We ran ωB97M-V//ωB97X-D3(BJ) on gaseous SnH2 (name: tin dihydride) and found that its Sn 5p share of the orbital emptied by vertical ionization is 54 %, its H 1s share of the orbital emptied by vertical ionization is 22 %, its Sn 5s share of the orbital emptied by vertical ionization is 22 % and its root-mean-square radius of the orbital emptied by vertical ionization is 1.8 Å. When one impact of a neutral 50 eV Ar atom on bare Si(100), with buckled dimers (p(2×2)) (incident along the normal, on a line that passes 1.79 Å from Si at the top and 0.84 Å from Si 1.4 Å below the top, slab at 0 K, at the moment of the greatest force on the projectile) is calculated with r2SCAN meta-GGA (remark: not checked against measurements; one trajectory, not a mean), the potential energy (relative to the slab at rest and the projectile far away) is 15.59 eV. We ran ωB97M-V//ωB97X-D3(BJ) on Nb(O)H2⁻(g) → NbH2⁻(g) + O(g) (remark: not checked against measurements) and found that its dissociation energy at 0 K is 8.23 eV. We ran RPBE//r2SCAN+rVV10 on GaCl3 adsorbed on pristine (100) surface of TiN (1.16 nm² supercell) (remark: not checked against measurements; the adsorbed molecule has a nearly broken bond) and found that its molecular adsorption energy (negative if bound) is -2.06 eV. When Si on Hf's site next to interstitial N in monoclinic HfO2 (P21/c) (charge +3, C1 symmetry, atom: the defect's Si, with 4 O and 1 N as neighbours) is calculated with r2SCAN meta-GGA, the single-atom (Einstein) wavenumber (stiffest axis, with all other atoms held) is 626 cm-1, the single-atom (Einstein) wavenumber (middle axis, with all other atoms held) is 525 cm-1 and the single-atom (Einstein) wavenumber (softest axis, with all other atoms held) is 497 cm-1. When Si (Fd-3m) with N on 1.85% of the Si sites (9.2×10²⁰ cm⁻³) (periodic array of neutral dopants, at the undoped r2SCAN lattice, a competing form, site symmetry -43m) is calculated with r2SCAN meta-GGA (remark: not checked against measurements), the energy relative to the preferred form with site symmetry 3m is 0.08 eV, the mean nearest-neighbor distance of N is 2.065 Å and the displacement of N from the lattice site is 0.00 Å. We ran rev-vdW-DF2 on dissociation of adsorbed SiBr2I2 into SiBr2I* and I* on Si-terminated t-MoSi2(112) (tetragonal) and found that its Si-I distance in the transition state (breaking bond) is 4.83 Å, its magnitude of the transition state's imaginary frequency (rigid slab) is 21 cm-1, its net Bader charge on the adsorbate in the transition state is -0.89 e and its zero-point correction to the forward barrier is 0.00 eV. When gaseous ReBr4⁺ (triplet, cation of: rhenium tetrabromide) is calculated with ωB97X-D3(BJ), the zero-point energy is 0.103 eV, the lowest harmonic wavenumber is 69 cm-1 and the highest harmonic wavenumber is 337 cm-1. We ran rev-vdW-DF2 on r2SCAN+rVV10 geometries on one Ar atom in amorphous phase of AlN (most favorable site in one cell, center to nearest glass atom 2.19 Å before insertion, shortest contact after insertion 2.46 Å for Ar–N) (remark: not checked against measurements; a learned potential made the glass) and found that its solution energy (from the free gas, negative if bound) is 3.34 eV. We ran r2SCAN+rVV10 with PBEsol's Born charges and ε∞ on CaTiO3 (perovskite, 8 f.u. cell, 2 Y in place of Ca, 2 Al in place of Ti) (one special quasirandom structure, stress-free geometry, space group P1, pseudocubic a ≤ b ≤ c, mechanically clamped single domain at 0 K) (remark: this method missed its lab check; the perovskite cell's tilts and polarity may come from its cation order; the cell is polar, so this may be a frozen ferroelectric's response; r2SCAN+rVV10 overestimates undoped CaTiO3's permittivity) and found that its mean static permittivity is 66.1, its static permittivity along a is 71.2, its static permittivity along b is 61.5 and its static permittivity along c is 65.7. We ran ωB97M-V/SMD//B3LYP-D4 with 12 explicit outer waters on aqueous [Co(C2H4O7P2)(H2O)3]⁻ (octahedral, quintet, ligand bound by 1 alcohol O and 2 phosphoryl O, protonated at phosphoryl O; ligand, in any protonation state: 1-hydroxyethane-1,1-diphosphonate) (remark: a ligand is largely a radical, so the oxidation state is only formal) and found that its total intrinsic atomic orbital charge on the outer waters is -0.21 e. When a surface O atom (bonded to H and 2 Al, and to Al of the adsorbate; 0.1 Å above the adsorbate-free surface's top heavy atom; one of 2 alike) beside the adsorbed product of the step O-H* + AlCl3 → O-AlCl2* + HCl on hydroxylated (0001) surface of α-Al2O3 with a bridging OH density of 15.3 nm⁻² (surface coverage 0.73 nm⁻²) is calculated with r2SCAN+rVV10 (remark: the product may have lower forms), the bond length O-H is 0.97 Å, the shortest bond length O-Al is 1.88 Å, the longest bond length O-Al is 2.19 Å and the bond length O-Al (to the adsorbate) is 1.92 Å. When the isolated neutral Cl–Cl diatomic system (lowest-lying electronic state obtained) is calculated with scalar-relativistic r2SCAN, the highest occupied orbital energy (1 Å apart) is -4.07 eV, the highest occupied orbital energy (1.1 Å apart) is -4.39 eV, the highest occupied orbital energy (1.2 Å apart) is -4.78 eV, the highest occupied orbital energy (1.3 Å apart) is -5.20 eV, the highest occupied orbital energy (1.4 Å apart) is -5.62 eV and the highest occupied orbital energy (1.5 Å apart) is -6.03 eV. We ran optB88-vdW//rev-vdW-DF2 on PtI3 (C2/c) (remark: on a k-mesh that can miss the band edges) and found that its calculated band gap is 0.3 eV. When Y–Ge co-doped polar o-phase ZrO2 (Pca2_1) with Y on 6.25% and Ge on 3.12% of cation sites, compensated by vacancies on 1.56% of O sites (relaxed lattice parameters and positions (zero stress), one Zr29Y2GeO63 SQS, no configurational averaging) is calculated with r2SCAN meta-GGA (remark: not checked against measurements), the mean optical permittivity is 4.91. We ran HSE06 on r2SCAN+rVV10 geometries on Gd-substituted AlN in the layered hexagonal phase, kept flat, with Gd at 33.3% cation-site occupancy (in-plane lattice fixed to that of wurtzite (0001) at +3% biaxial strain, one Al32Gd16N48 special quasirandom structure) (remark: this method missed its lab check; 4f levels left out) and found that its calculated band gap (counting any defect levels) is 2.4 eV. When rutile TiO2 codoped with 2 Al_Ti and 1 Mo_Ti per 8 f.u. (stress-free orthorhombic cell (Imm2), most stable ordering examined) is calculated with r2SCAN+rVV10 (remark: not checked against measurements), the effective coordination number of Al is 5.9, the largest displacement of Al from its ideal site is 0.10 Å, the mean bond length of Mo is 1.873 Å, the shortest bond of Mo is 1.784 Å, the effective coordination number of Mo is 5.1 and the largest displacement of Mo from its ideal site is 0.28 Å. When the reaction Si2Cl6 → Si2Cl5* + Cl* on bare Cu(111) surface (surface cell area 0.88 nm², p = 10 Pa) is calculated with transition-state theory on optB88-vdW//r2SCAN+rVV10 (remark: r2SCAN+rVV10 missed its lab check on sticking probabilities; a lower, reacted state exists), the log10 of the net rate per site in s⁻¹, ignoring competing reactions (150 °C) is -2.7, the log10 of the net rate per site in s⁻¹, ignoring competing reactions (250 °C) is -2.2, the log10 of the net rate per site in s⁻¹, ignoring competing reactions (350 °C) is -2.0 and the log10 of the net rate per site in s⁻¹, ignoring competing reactions (450 °C) is -2.8. We ran transition-state theory on rev-vdW-DF2//r2SCAN+rVV10 on the reaction O-H* + WCl5 → O-WCl4* + HCl at a full inhibitor layer of (dimethylamino)trimethylsilane (bound by SiMe3(NMe2) + H* → SiC3H9* + C2H7N; 2.8 per nm²) on amorphous SiO2 with 4.1 OH per nm² (1.45 nm² cell, gas at 10 Pa) (remark: not checked against measurements; one patch of a glass that a learned potential made; the slab has a lower form; with estimated vibrations) and found that its log10 of the net rate per site in s⁻¹, ignoring competing reactions (250 °C) is -18.4, its log10 of the net rate per site in s⁻¹, ignoring competing reactions (400 °C) is -14.4 and its log10 of the net rate per site in s⁻¹, ignoring competing reactions (550 °C) is -11.8. We ran r2SCAN+rVV10//rev-vdW-DF2 on CCHCHCHCHC* → CCHCHCCHC* + H* on Ru(10-11) (remark: not checked against measurements) and found that its reaction energy (each species adsorbed separately) is -0.53 eV. When a periodic (110) heterostructure of alternating SrTiO3 and BaTiO3 perovskite layers ((m, n) = (1, 1) cation planes, stress σ = 0, SG Pm) is calculated with r2SCAN+rVV10 (remark: not checked against measurements), the share of O in the valence band edge is 0.99, the share of Ti in the conduction band edge is 0.93 and the share of O in the conduction band edge is 0.05. We ran r2SCAN meta-GGA on polar orthorhombic (Pca21) HfO2 with Mg on 3.12% of the cation sites and compensating vacancies on 1.56% of the O sites ((111)-oriented film at 0% epitaxial strain, biaxial, one Hf31MgO63 special quasirandom structure, uniform switching in which polar layers become spacers and vice versa) (remark: not checked against measurements; another path to the same state is lower) and found that its switching barrier is 65.3 meV per formula unit. When the reaction Si-H + NH3 → Si-NH2 + H2 of one molecule with one Si-H bond in amorphous hydrogenated silicon carbonitride (a-SiCN:H) containing 21 at.% hydrogen (Si46N32C26H28 model) (at one 1.49 Å bond picked for a low product, with the attacked Si bonded to 1 H, 2 N and 1 C, and the leaving H to 1 Si) is calculated with PBE0-D3(BJ) on r2SCAN+rVV10 geometries (remark: not checked against measurements; the glass is a bond-switching model; this glass's gap and easiest reactions may be those of defects), the energy of the molecule beside the bond before it reacts (relative to the free gas and the empty glass) is -0.44 eV. We ran RPBE on rescaled rev-vdW-DF2 geometries on out-diffusion of hydrogen at the stepped (321) surface of molybdenum (H areal density 1.8 nm⁻², from the energetically preferred site 2.15–4.3 Å below the surface to that in the top 2.15 Å) and found that its overall barrier (without zero-point energy) is 0.24 eV.